Computed values

TiSi4C5 in I-4, +1.2% biaxial strain in the (001) plane by r²SCAN -> lattice constant a 7.080 Å, lattice constant c 4.398 Å, density 3.319 g/cm³, mean distance to the nearest neighbour 1.912 Å, shortest distance from C to its first shell of neighbours 1.895 Å, longest distance from C to its first shell of neighbours 2.037 Å
monoclinic ordered Cs₁.₂₅K₀.₇₅S₀.₅Se₀.₅ in Cm by PET-OMat-S (machine-learned potential) -> volume 44.6 Å³ per atom
tetragonal MgCaSe₂ in P4/mmm by PBEsol -> volume 23.0 Å³ per atom
tetragonal WTi₂ in I4/mmm, -3% biaxial strain parallel to (001) by HISS -> volume 16.4 Å³ per atom
HgCd4Se2Te3 in R3m by r²SCAN -> computed smallest direct gap 0.359 eV
In4GaAsSb4 in Imm2 by r²SCAN -> volume 32.5 Å³ per atom
monoclinic La₂Sr₂O₂Te₃ in C2/m by PBEsol -> volume 28.5 Å³ per atom
BiYO3 in R-3 by r²SCAN+D3(BJ) -> lowest optical phonon at the zone centre (negative if imaginary) 110.3 cm⁻¹
monoclinic ordered Sc₀.₂₅In₀.₂₅Al₀.₅N in P2/m by LDA -> formation energy -1.31 eV per atom
WO3 in P4/nmm by GW (G0W0 from PBE) -> computed band gap 1.58 eV [measured: WO3 (P21/c): band gap 2.7 eV]
tetragonal BaLiP in P4/nmm by SevenNet-l3i5 (machine-learned potential) -> formation energy -0.96 eV per atom
monoclinic Al₂Sc₂InYN₆ in Cm, [001]–[010] shear strain: +3% by HSE06 -> computed band gap 2.16 eV
trigonal Ag₂AsGaO₄ in P3̄m1 by HSE06 -> mean electron effective mass 0.53 electron masses
Rb3NbSeTe3 in R3m, -1.2% biaxial strain in the (0001) plane by r²SCAN -> lattice constant a 12.46 Å, lattice constant c 7.402 Å, density 4.057 g/cm³, mean distance to the nearest neighbour 2.839 Å, shortest distance from Se to its first shell of neighbours 2.372 Å, longest distance from Se to its first shell of neighbours 2.372 Å
tetragonal ordered Mg₀.₅Hg₀.₅SnP₂ in I4̄, +0.8% axial strain in the [001] direction by MACE-MPA-0 (machine-learned potential) (remark: without LO-TO splitting) -> highest zone-center phonon frequency 346 cm⁻¹
hexagonal Al₂Pt₃Ca in P6/mmm by r²SCAN (remark: doubtful) -> density of states within about 0.4 eV of the Fermi level 0.249 states/eV per atom